Compound & System & Theory & Wiberg bond order from Sn to the ligand's alcohol O & Ligand carboxyl O–Sn Wiberg bond order & WBI_min(Sn–OH) & max Wiberg BO for Sn–hydroxo bonds & Smallest Wiberg bond order among the Sn–OH2 bonds & Maximum Sn–OH₂ Wiberg bond index \\
\hline
[Sn(C$_{6}$H$_{6}$O$_{7}$)(OH)$_{2}$(H$_{2}$O)$_{2}$] dissolved in water & distorted octahedral, singlet, ligand bound by 1 alcohol O and 1 carboxyl O, protonated at carboxyl O ×2; ligand, in any protonation state: citrate & ωB97M-V/SMD//B3LYP-D4 with no outer waters & 0.50 & 0.42 & 0.63 & 0.66 & 0.31 & 0.32 \\